Simulation summary

Within hybrid DFT (HSE06), a Si atom (bonded to 4 O at 1.59 to 1.67 Å; 3.2 Å from the defect's centre; 1.2 Å into the amorphous SiO2 from the interface) at interstitial Hf (charge +4; 1.4 Å into the amorphous SiO2 from the interface) in a stack of monoclinic-phase (001) HfO2 on top of a-SiO2 (remark: one small model of the interface; includes a wider rearrangement of the stack; atoms move off their sites) is found to have an IAO atomic charge of silicon in the electronic ground state of 1.78 e.

Within HSE06 on r2SCAN geometries, β-phase Ga2O3 (C2/m) at a doping level of 1.6×10²¹ cm⁻³ (F substituting for 2.78% of the O atoms) (neutral dopants periodically arranged on C_s sites adjoining 3 Ga (including 1 tetrahedral), undoped lattice constants from r2SCAN, SOC omitted) (remark: not checked against measurements; another form is close in energy, and other methods may prefer it) is found to have a Fermi level relative to the conduction band minimum of 1.414 eV.

Within DFT (r2SCAN), an O atom (bonded to 1 In and 3 Ga; to 1 In and 2 Ga without the defect; 2.48 Å from the defect) at an O vacancy holding one H (charge -1; as H on metal; the missing O was bonded to 3 Ga; nearest metals Ga at 1.5 Å, Ga at 1.6 Å, Ga at 2.1 Å, Ga at 2.7 Å and Ga at 3.4 Å) in amorphous oxide with a metal composition of In:Ga:Zn = 1:4:1 (remark: not checked against measurements; a learned potential made the glass; metals trap two of the electrons, and in HSE06 such forms are almost never as stable as charge +1; without the cell's charged background, about 0.2 eV higher per unit of positive charge; with the core hole its sign may differ) is found to have an initial-state O 1s core-level binding energy shift relative to the O average in the defect-free film of -0.51 eV and an initial-state O 1s core-level binding energy shift relative to the same atom in the defect-free structure of -0.43 eV.

the gas-phase dissociative electron attachment e⁻ + Sr(C5Me5)2 → Sr(C5Me5)⁻ + C5Me5 was studied in r2SCAN-D4//ωB97X-D3(BJ) (remark: not checked against measurements), where its E_th (thermochemical, 0 K) equals 2.46 eV.

Within transition-state theory on optB88-vdW//r2SCAN+rVV10, the reaction N-H* + Si(nPr)(OMe)3 → N-Si(nPr)(OMe)2* + MeOH (Si(nPr)(OMe)3 = trimethoxy(propyl)silane) on AlN(0001) with 0.75 ML NH2 + 0.25 ML NH3 on the surface Al atoms (1.00 nm² supercell, gas pressure 10 Pa) (remark: r2SCAN+rVV10 missed its lab check on sticking probabilities; a higher saddle may lie on the way; the polar slab has an unscreened field) is found to have a k_B T² d ln k/dT for the reaction from the adsorbed state at 250 °C of 1.69 eV, a log10(k/s⁻¹) from the adsorbed state at 250 °C of -6.7, a log10 of the reverse rate constant in s⁻¹ at 250 °C of 6.5 and a base-10 logarithm of the reactive sticking coefficient, 250 °C of -16.3.

Within rev-vdW-DF2, CH3CH2CH2CH3 adsorbed on the N/Ti-terminated TiN(100) surface (remark: this method missed its lab check) is found to have an adsorption energy E_ads (negative = bound) of -0.43 eV and a formation energy (reference species: CH4(g), H2(g)) of 1.53 eV.

Hf0.5Zr0.5O2 (polar orthorhombic Pca2₁) doped with Gd on 6.25% of the cation sublattice and charge-balanced by vacancies on 1.56% of O sites (+1% biaxially strained (111) film, disorder represented by a single Hf15Zr15Gd2O63 SQS, concerted polarization flip, polar and spacer layers exchanging roles) was studied in DFT (r2SCAN) (remark: not checked against measurements), where its activation barrier for ferroelectric switching equals 39.4 meV per formula unit, its energy of the polarization-reversed state with respect to the starting state, for a fixed dopant arrangement equals 13.8 meV per formula unit and its P_s along c (ΔP/2) equals 43.5 μC/cm².

the MoCl4/HCHO thermal ALD process for Mo on Mo(110) (doses: 10 Pa for 2 s then 100 Pa for 10 s, with 5 s purges) was studied in a mean-field microkinetic model on rev-vdW-DF2 (worse than guessing on published processes) (remark: this model missed its lab check; saturation is unsure, as dense layers rebuild the surface; no growth of Mo, with solid C favoured; that may be false, as this functional puts deposition too far uphill), where its net Mo loading per cycle at T = 100 °C equals 0.00 atoms/nm², its net Mo loading per cycle at T = 200 °C equals 0.00 atoms/nm², its net Mo loading per cycle at T = 300 °C equals 0.00 atoms/nm² and its net Mo loading per cycle at T = 400 °C equals 0.00 atoms/nm².

Within LAK on r2SCAN geometries, an O atom (bonded to 1 Ga and 3 Zn; 3.25 Å from the defect) at an O vacancy (charge 0; the missing O was bonded to 1 In, 1 Ga and 2 Zn; nearest metals In at 1.6 Å, Zn at 1.8 Å, Ga at 2.3 Å, Zn at 2.8 Å and Ga at 3.4 Å) in melt-quenched amorphous InGaZnO4 (quench rate 270 K/ps) (remark: such values missed their lab check; a learned potential made the glass) is found to have an electric quadrupole coupling constant C_Q of the O-17 nucleus of -3.28 MHz.

Within ωB97M-V/SMD//B3LYP-D4, the aqueous cleavage of the Ge-O bond of Ge(OH)F2-OGe(OH)3 (a cluster model of GeO2) by OH⁻ (3 further explicit waters, etchant at 1 mol/L, associative path) (remark: this method missed its lab check) is found to have a ΔG‡ at 25 °C (maximum rise in G from the reactants or any prior minimum) of 59.4 kJ mol⁻¹ and a lg(k/s⁻¹) per bond from Eyring theory at 25 °C and c(etchant) = 1 mol/L of 2.4.

Within HISS, an O vacancy in amorphous In-Ga-Zn oxide (In:Ga:Zn = 4:1:1) (Fermi level at the conduction band minimum, against ½O2) (remark: a learned potential made the glass; not checked against measurements; some of its traps are shallow in r2SCAN, and may ionise in a larger cell) is found to have a std. dev. of formation energy over sites, q = 0 of 0.31 eV.

Zr-doped anatase TiO2 (6 Zr replacing Ti per 8 f.u.) (space group P-1, single quasi-random configuration, relaxed stress-free cell, referred to ideal anatase axes with a ≤ b) was studied in DFT-PBEsol (remark: the same calculation in r2SCAN+rVV10 missed its lab check), where its soft-mode frequency along the a axis equals 247 cm^-1, its b-axis soft-mode frequency equals 141 cm^-1, its soft-mode frequency along the c axis equals 312 cm^-1, its soft-mode share of the a-axis lattice permittivity equals 0.52, its relative contribution of the soft mode to the lattice dielectric constant along b equals 0.18 and its ratio of the soft-mode dielectric strength to the ionic permittivity along c equals 0.30.